First-principles data

Calculations on Mn$_{2}$MgSiO$_{6}$ in R3 with DFT (PBEsol) (remark: not the ground state) yield a formation energy per atom of -2.24 eV atom⁻¹. With hybrid DFT (HSE06), we obtain for YKCs$_{2}$Br$_{6}$ in Fm$\bar{3}$m (+3.6% biaxial strain in the (001) plane) a calculated band gap E$_{g}$ of 5.30 eV. With rev-vdW-DF2, we obtain for Hf$_{2}$STe$_{3}$ in C2/m (+3% biaxial strain in the (100) plane) a mean density of states in a window of roughly ±0.4 eV centred on E$_{F}$ of 0.233 states/eV per atom, an energy relative to the unstrained structure of 13.41 meV per atom and an average in-plane normal stress (+ tensile, − compressive) of 2.413 GPa. With MVS, we obtain for CdLi$_{2}$SiS$_{3}$Te in Cm a harmonic average of the effective mass of holes over crystal directions of 1.055 m0. Calculations on CuCa$_{4}$O$_{5}$ in I4/m with DFT (r2SCAN) yield an a-axis length of 7.341 Å, a lattice parameter c of 4.821 Å, a density ρ of 3.885 g/cm^3 and a mean distance to the closest neighbouring atom of 2.237 Å. With hybrid DFT (HSE06), we obtain for N-niobium pentoxide (+2% biaxial strain in the (001) plane) (remark: doubtful: the result may have an error that comes from the set-up or the analysis) a longest O–X distance (X = first-shell neighbor) of 2.040 Å. With hybrid DFT (HSE06), we obtain for Ga$_{4}$CdSb$_{4}$Se in R3m an a-axis length of 4.337 Å, a lattice parameter c of 53.25 Å, a density ρ of 5.498 g/cm^3, a mean distance to the closest neighbouring atom of 2.617 Å, a shortest Ga nearest-neighbour distance of 2.447 Å and a longest Ga–X distance (X = first-shell neighbor) of 2.667 Å. Calculations on Ta$_{3}$B$_{2}$ in P4/mbm (-3% biaxial strain in the (110) plane) with DFT (r2SCAN) yield a volume per atom of 12.1 Å^3/atom. Calculations on Zn$_{4}$HfSc$_{3}$ in P4/mmm with DFT (r2SCAN) yield an a-axis length of 3.306 Å, a lattice parameter c of 13.35 Å, a density ρ of 6.545 g/cm^3 and a mean distance to the closest neighbouring atom of 2.865 Å. Calculations on CuV$_{7}$ in I4/mmm with DFT (PBEsol) yield a volume per atom of 12.8 Å^3/atom. Calculations on Al$_{3}$Ru$_{4}$W in Cmmm with DFT (r2SCAN) yield a mean density of states in a window of roughly ±0.4 eV centred on E$_{F}$ of 0.273 states/eV per atom. With hybrid DFT (HSE06), we obtain for In$_{4}$ScY$_{3}$ in Im$\bar{3}$m a mean density of states in a window of roughly ±0.2 eV centred on E$_{F}$ of 0.388 states/eV per atom. With DFT (PBEsol), we obtain for FeTa$_{4}$P in P4/mcc a calculated band gap E$_{g}$ of 0.00 eV. With r2SCAN+rVV10, we obtain for GaLiY in C2/m a volume per atom of 20.5 Å^3/atom. Calculations on Au2O in Imma with hybrid DFT (HSE06) yield a calculated lowest direct bandgap of 1.344 eV. Calculations on In$_{5}$P$_{2}$As$_{2}$Sb in R3m with PET-OMAD-S (machine-learned potential) yield an incompressibility of 54 GPa.